Computed values

According to HISS, a LaCrS₃(001) slab (Pnma, #62) (13.0-Å-thick slab) has an ionization potential of 5.36 eV. According to r²SCAN, Ni on the Co site (Ni_Co) in Ta₂CoSi₂ (C2/m, #12) (1 out of 6) has a density of states within about 0.4 eV of the Fermi level of 0.449 states/eV per atom.